Computed values

With HSE12s, we obtain for a (100) slab of MgTi2Pt2 [No. 127] (d_slab = 7.5 Å) (remark: doubtful: it includes the strain energy of another functional's geometry) a surface energy per unit area of 2.28 J/m2.
Calculations on Se substituting for In (site 1 of 2) in InSb-IV [Cmcm] (1 in 12) with vdW-DF2 yield an electronic DOS in a window of about ±0.4 eV centered on the Fermi energy of 0.416 states/eV per atom.
Calculations on yttrium incorporated on the erbium sublattice (Y_Er) in ErAuCu4 [No. 216] (site fraction 1/4) with MACE-MPA-0 (machine-learned potential) yield a substitutional energy of 0.07 eV.
With HISS, we obtain for a sheet of Ga2SnI6 [R3] (4 layers) an ionization potential of 6.42 eV.